{"compound": "La3CBi(011) slab", "space_group": "Pnma, #62", "method": "r2SCAN", "E_vac − EF [eV]": 2.15}
{"compound": "TaNi5Te2", "space_group": "I4/mmm", "system": "(001) surface, no spin", "method": "r²SCAN+rVV10", "E_vac − EF [eV]": 4.15}
{"compound": "PdAl(201) slab", "space_group": "P2_13, #198", "method": "r2SCAN", "E_vac − EF [eV]": 4.77}
{"compound": "Hf5InSb3(11-20) slab", "space_group": "P6_3/mcm, #193", "method": "r2SCAN", "E_vac − EF [eV]": 3.77}
{"compound": "Ru2Nb3O10(110) slab", "space_group": "P4_2/mnm, #136", "method": "r2SCAN", "E_vac − EF [eV]": 5.42}
{"compound": "Pt2GaSi(011) slab", "space_group": "P2_1/m, #11", "method": "r2SCAN", "E_vac − EF [eV]": 4.55}
{"compound": "MgRhSn2(010) slab", "space_group": "Cmcm, #63", "method": "r2SCAN", "E_vac − EF [eV]": 3.69}
{"compound": "La3CoGa2", "space_group": "P4/mmm", "system": "(001) surface", "method": "r2SCAN", "E_vac − EF [eV]": 3.52}
{"compound": "Fe3Al8", "space_group": "C2/c", "system": "(201) surface", "method": "r2SCAN", "E_vac − EF [eV]": 4.42}
{"compound": "Y4Mg3Si2(012) slab", "space_group": "P2/m, #10", "method": "r2SCAN", "E_vac − EF [eV]": 3.45}
{"compound": "NiIr2(001) slab", "space_group": "Immm, #71", "system": "no spin", "method": "r2SCAN", "E_vac − EF [eV]": 4.90}
{"compound": "CaGe(010) slab", "space_group": "Cmcm, #63", "method": "r2SCAN", "E_vac − EF [eV]": 1.99}
{"compound": "Zr3Os3SiP2", "space_group": "P-62m", "system": "(20-21) surface", "method": "PBEsol", "E_vac − EF [eV]": 4.19}
{"compound": "Ca26ThC27Se9", "space_group": "P3m1", "system": "(11-20) surface", "method": "r2SCAN", "E_vac − EF [eV]": 2.75}
{"compound": "La3CS2(001) slab", "space_group": "I4/mmm, #139", "method": "r²SCAN+rVV10", "E_vac − EF [eV]": 2.94}
{"compound": "KPt4Si4(001) slab", "space_group": "I422, #97", "method": "r2SCAN", "E_vac − EF [eV]": 3.14}